DFT results

BaLaNiRuO6 in I-4 by HSE06 → largest spin moment on one atom 1.846 μB
CaIrO3 in R-3, rhombohedral by HSE06 → largest spin moment on one atom 0.531 μB